Crystal; Symmetry; System; Method; Remark; Result
amorphous SiO2 surface at a coverage of 4.1 OH per nm²; -; "surface O atom (bonded to Si, and to Mo of the adsorbate; accepting 2 H bonds from O; 0.4 Å below the adsorbate-free surface's top heavy atom) beside reacted Mo(NMe2)4 (turned into C8H25MoN4 (with H from the slab, on O)), at a coverage of 0.69/nm²"; HSE06 ΔSCF on r2SCAN+rVV10 geometries; "its lab check passed, but had no case like this; one small patch, and a learned potential made the glass; the surface is metastable, as it has a lower form; other products may be lower"; "O 1s core-electron binding energy (CEBE) from the adsorbate-free substrate's vacuum level on a scale anchored to one measured line 535.98 eV; XPS chemical shift of O 1s from the substrate component -2.19 eV"
interstitial O in a stack of monoclinic HfO2(010) between W(110) electrodes with 5.6 more O per nm²; -; 9.4×10¹³ defects/cm² in monoclinic HfO2, 9.7 Å from the electrode's outermost atomic layer at interface 1; LAK; one site in one model; "charge state at the electrode Fermi level -2 e; ΔN_Bader of the electrode due to the defect (positive for electrons gained) -0.88; QTAIM atomic charge of O -1.34 e"
bare W(100); -; one impact of a neutral 15 eV He atom, incident along the normal, on a line that passes 1.19 Å from W at the top and 1.11 Å from W 1.5 Å below the top, slab at 0 K, depths below the host's highest atom, negative above it; r2SCAN molecular dynamics; one trajectory, not a mean; "projectile nearest-neighbour distance after 16.6 fs 1.30 Å; projectile nearest-neighbour distance after 20.6 fs 1.57 Å; projectile nearest-neighbour distance after 23.9 fs 1.22 Å; projectile nearest-neighbour distance after 24.5 fs 1.25 Å; projectile nearest-neighbour distance after 33 fs 1.78 Å; projectile nearest-neighbour distance after 40.7 fs 2.86 Å"
bixbyite In2O3; Ia-3; Ca on In's site, charge +1, spin 1, on the In site with 6 O at a mean 2.18 Å, about Ci symmetry, nucleus: In with 6 O at 2.12 to 2.32 Å, 4.81 Å from the atom with the most spin, mean of 2 alike; DD-PBE0 on HSE06 geometries; a lower, rearranged state exists; "C_Q(¹¹⁵In) -91.8 MHz; spin density integrated over the atom's Voronoi cell 0.000 electrons"